DFT results

## KRhS<sub>2</sub> (space group P-3m1)
GGA-PBEsol results
lowest ω<sub>opt</sub>(Γ) (< 0 if imaginary): 103.1 cm^-1

## Ga<sub>3</sub>N<sub>2</sub>Sb (space group Cm)
r²SCAN results
formation enthalpy: -0.15 eV atom⁻¹